Simulation summary

In the lab, unstrained HfSiO4 (amorphous) shows a band gap of 6.0 eV. With HSE06 hybrid DFT, we obtain for HfSiO4 (I41/amd) (+1% uniaxial strain along [001], other dimensions held) a calculated bandgap of 7.2 eV.
With HSE03, we obtain for Ni2CuSn (Fm-3m) (+1% uniaxial strain along [110]) a calculated bandgap of 0.0 eV.
With HSE12s, we obtain for Ag1 Cu2 Pd1 (P4/mmm) a calculated bandgap of 0.0 eV.
Calculations on In2 Mg1 Te4 (Ama2) with sX-LDA yield a calculated bandgap of 0.9 eV.
Calculations on Li1 Nb1 S3 (R-3) with PBE0 yield a calculated bandgap of 2.3 eV.
With HSE03, we obtain for Mo5 Ti3 (P4/mmm) (-2.4% biaxial strain in the (110) plane) a calculated bandgap of 0.0 eV.
With evGW0@r2SCAN, we obtain for Ag2 Cd1 Ge1 S3 Te1 (Cm) a calculated bandgap of 1.2 eV.
With HSE06+D3(BJ), we obtain for C8H4Cl2N2 (C2/c) (at 2 GPa) a calculated bandgap of 3.2 eV.